According to DFT (PBEsol), the cesium tin sulfide Cs4SnS4 (P-43m) has an electron effective mass m* of 0.52 m_e.

According to DFT (PBEsol), rock-salt RbBr (Fm-3m) (+1% biaxial strain in the (001) plane) has an electron effective mass m* of 0.37 m_e.

According to DFT (PBEsol), K4AgAuSbAs (Cm) (+0.75% biaxial strain in the (001) plane) has a m_h* (harmonic average over directions) of 1.381 m_e, an E(ε) − E(0) of 0.416 meV per atom and an average in-plane stress (σ_xx + σ_yy)/2 (tensile > 0) of 0.294 GPa.

At the DFT-LDA level, MnFe2 intermetallic (P-3m1) shows a minimum optical phonon frequency ω_min at the Γ point (imaginary modes negative) of 155.9 1/cm.